monoclinic Hf6Zr2C4N (No. 12)
functional: BEEF-vdW
remark: doubtful: it includes the strain energy of another functional's geometry
ΔE_f: -0.9 eV atom⁻¹

Ta3Cr, (110)-oriented slab, ≈9-Å-thick layer
functional: HSE06
calculated E_g: 0.0 eV

rhombohedral Mg2Ga3AlO8 (No. 160), neutral O vacancy (next to 2 Ga and 2 Mg), supercell of 28 atoms
functional: r2SCAN
mean outward relaxation of the nearest neighbours around the defect: -0.070 Å
maximum displacement of a host atom from its unrelaxed position: 0.521 Å

monoclinic TaMo3S4Te4 (No. 6), Bi substituting for Te (site 3 of 4), on 1 of 8 sublattice sites
functional: PET-OMAD-S (machine-learned potential)
remark: doubtful: it includes the strain energy of another functional's geometry
ΔE_sub: 1.1 eV